r2SCAN+rVV10 gives the band of the bend of OH bonded to Hf (one mode per cell) at the reacting site before the step O-H* + SiMe3Cl → O-SiMe3* + HCl on hydroxylated m-HfO2(-111) with 2.3 terminal and 2.3 bridging OH groups per nm² (cell area 1.3 nm²) a band composition (share of the assigned motion) of 78 %.
hybrid DFT (HSE06) predicts that a Ti substitutional on Zr in baddeleyite (ZrO2) (charge +1, spin 1/2, about C1 symmetry, nucleus: O with 1 Ti at 2.07 Å and 2 Zr at 2.26 to 2.30 Å, with the most spin) (remark: a lower, rearranged state exists) has a ¹⁷O isotropic hyperfine coupling constant of -48.0 MHz, an axial component of the ¹⁷O hyperfine tensor, (A∥ − A_iso)/2 of -124 MHz, a quadrupolar coupling constant χ of oxygen-17 of -14.1 MHz, a quadrupole asymmetry parameter of 0.26, an integrated spin magnetization in the atom's Voronoi volume of 0.846 electrons and an atomic s spin population ρ_s (PAW sphere) of 0.012 electrons.
DFT (r2SCAN) gives the Σ57 (445)[1-10] symmetric tilt grain boundary in fcc Cu (remark: not checked against measurements; a lower structure may exist; the cut leaves faces that lie above the crystal's plain ones; may depend on the cell's size) a separation energy of 2.94 J/m².
hybrid DFT (HSE06) predicts that Ga on N's site in wurtzite GaN (P63mc) (charge +1, spin 3/2, about C3v symmetry, nucleus: Ga with 4 N at 1.92 to 1.96 Å, 4.94 Å from the atom with the most spin, mean of 3 alike) (remark: the isotropic part lacks core polarization) has a ⁶⁹Ga isotropic hyperfine coupling of 7.28 MHz and a b(⁶⁹Ga) (axial hf term, A∥ = a + 2b) of 1.36 MHz.
PBE0-D3(BJ)/SMD//B3LYP-D4 predicts that the aqueous cleavage of the Si-O bond of Si(OH)2F-OSiH3 (a cluster model of SiO2) by water (helped by H2PO4⁻) (3 further explicit waters, etchant at 1 mol/L, an alternative to the lowest path found, associative path) (remark: this method missed its lab check) has a ΔG‡ at 25 °C (maximum rise in G from the reactants or any prior minimum) of 60.4 kJ/mol.
PBEsol ΔSCF on HSE06 geometries predicts that a Si atom (bonded to 4 O at 1.60 to 1.63 Å; 5.1 Å into the amorphous SiO2 from the interface) in a stack of amorphous SiO2 on β-Ga2O3(010) (remark: atoms' shifts narrowly missed their lab check; one small model of the interface; the frozen core made Si's shifts 12% too large in test molecules) has a Si 2p chemical shift from the average binding energy in the bulk-like region of the amorphous SiO2 of 0.17 eV, a Si 2p binding energy shift without final-state screening, measured from the average line inside the amorphous SiO2 of 0.17 eV and a final-state (relaxation) component of the Si 2p chemical shift referenced to the mean peak position inside the amorphous SiO2 of 0.00 eV.
HSE06 + Boltzmann transport with a constant mean free path predicts that monoclinic Sr3Ge2N2 (P21/m) (structure optimized with r2SCAN, axes chosen so that c > a > b) (remark: the same calculation in r2SCAN missed its lab check; so anisotropic that a polycrystal's value can lie far from the mean; numerically unsure, as it hardly conducts in one direction) has a direction-averaged ordinary low-field Hall coefficient R_H at 295 K (negative for electrons) of 0.510 ×10⁻¹⁰ m³/C.
r2SCAN+rVV10 predicts that an isolated TiO2(101) slab of 4 cation layers cleaved from bulk anatase (I41/amd) (both faces substituted, each with 2 × (NH instead of O) per 39 Å², 2×1 cell) (remark: not checked against measurements; sensitive to the arrangement of H) has an abs(E_vac(top face) − E_vac(bottom face)) of 0.01 eV and a ΔIP vs. bare film (bulk VBM reference, mean of both surfaces) of -1.30 eV.